Calculations on 4H-SiC in P6$_{3}$mc, hexagonal with HSE06@PBE yield a theoretical energy band gap of 3.16 eV. As measured, SiC (P63mc) has a band gap of 3.26 eV (4H, below 5 K).
Calculations on cubic CaRuO$_{3}$ with PBE (remark: doubtful) yield a maximum spin magnetic moment on a single atom of 1.076 Bohr magnetons.
Calculations on NbWSe$_{2}$Te$_{2}$ in P3m1, trigonal with rev-vdW-DF2 yield a ρ of 8.049 g/cm^3, a mean nearest-neighbour distance of 2.644 Å, a lattice parameter a of 3.485 Å, a lattice constant c of 13.53 Å and an average of the 6 shortest interatomic distances from the Nb site of 2.694 Å.
Calculations on Mo$_{6}$NiTe$_{8}$ in R$\bar{3}$, rhombohedral with SevenNet-l3i5 (machine-learned potential) yield a lowest zone-centre optic mode frequency (negative when imaginary) of -114.8 1/cm.
With PBE, we obtain for FeCdSi2 in Pmn21 (at 6 GPa) a density of states within about 0.2 eV of the Fermi energy of 0.526 states/eV per atom.
Calculations on Fe7Co in Im-3m (-1.2% biaxial strain in the (001) plane) with EAM (force field) yield a volume of 11.5 Å³/atom.
With PBE+D3(BJ), we obtain for ordered Hf$_{0.5}$Zr$_{0.5}$Se$_{2}$ in P$\bar{3}$m1, trigonal (biaxial ε$_{∥}$ = +2%, (0001) plane) (remark: without LO-TO splitting) a highest optical phonon frequency at Γ of 246 1/cm.
With SevenNet-l3i5 (machine-learned potential), we obtain for Cu$_{2}$PdSn in Fm$\bar{3}$m, cubic (remark: without LO-TO splitting) a highest optical phonon frequency at Γ of 161 1/cm.
Calculations on In$_{2}$GeGa$_{2}$Te$_{5}$ in R3m, rhombohedral (biaxial ε$_{∥}$ = -1.5%, (0001) plane) with PET-OMat-S (machine-learned potential) yield a strain energy per atom of 3.030 meV/atom and an average in-plane stress (tensile positive) of -1.123 GPa.
Calculations on Sn2SSe3 in P3m1 (at 4.5 GPa) with SevenNet-0+D3(BJ) (machine-learned potential) yield a volume of 22.2 Å³/atom.
Calculations on LiAg$_{3}$O$_{2}$ in Pn$\bar{3}$m, cubic with MACE-MPA-0 (machine-learned potential) yield a lowest zone-centre optic mode frequency (negative when imaginary) of -146.4 1/cm.
With PBEsol, we obtain for L10 NiCu in P4/mmm, tetragonal (biaxial ε$_{∥}$ = -0.8%, (001) plane) a volume of 10.7 Å³/atom.
With HSE06@PBE, we obtain for InAl3O6 in R-3 a theoretical energy band gap of 5.23 eV.
With PBE, we obtain for Ga$_{2}$Ge$_{2}$O$_{7}$ in Fd$\bar{3}$m, cubic a ρ of 5.987 g/cm^3, a mean nearest-neighbour distance of 1.935 Å, a lattice parameter a of 9.584 Å and an average of the 2 shortest interatomic distances from the Ga site of 2.075 Å.
Calculations on tungstenite (WS$_{2}$) in P6$_{3}$/mmc, hexagonal with rev-vdW-DF2 yield a theoretical energy band gap of 0.96 eV. Experiment gives it a band gap of 1.4 eV (bulk, indirect).
Calculations on LaPd$_{2}$As$_{2}$ in P4/mmm, tetragonal with PBE+U yield a density of states within about 0.2 eV of the Fermi energy of 0.385 states/eV per atom.
Calculations on AlBP$_{2}$ in P$\bar{6}$m2, hexagonal with HSE06 yield a theoretical energy band gap of 0.00 eV.
Calculations on KLiH2S2 in P-4m2 (at 8 GPa) with BLYP yield a conduction-band effective mass of 0.36 m₀.
With PBE, we obtain for Sr$_{2}$ZrHfO$_{6}$ in Amm2, orthorhombic a theoretical E$_{g}$^dir of 3.961 eV.
Calculations on a 2D slab of ZnSiSe$_{3}$ with LDA (remark: doubtful) yield a WF of 5.15 eV.
With HSE06, we obtain for HfTi$_{2}$RuO$_{8}$ in Pm, monoclinic a magnetization M of 0.17 μB per atom.
Calculations on RuCuAl$_{4}$ in P4/nmm, tetragonal (biaxial ε$_{∥}$ = -1%, (001) plane) with PBEsol yield a theoretical energy band gap of 0.00 eV.
Calculations on a 2D slab of BiSbSeTe$_{2}$ with PBEsol (remark: doubtful) yield an ionization energy of 5.31 eV.
Calculations on GaAlP2 in F-43m with PBEsol yield a ρ of 3.244 g/cm^3, a mean nearest-neighbour distance of 2.361 Å and a lattice parameter a of 10.91 Å.